| formula | space group | system | method | Voronoi spin population of the atom [electrons] |
|---|---|---|---|---|
| 4H-SiC | P63mc | Hg on Si's site, 4H polytype, charge -1, spin 1/2, on the hexagonal site of Si, about C1 symmetry, nucleus: Si with 4 C at 1.85 to 1.89 Å, 1.85 Å from the atom with the most spin | PBEsol on HSE06 geometries | 0.015 |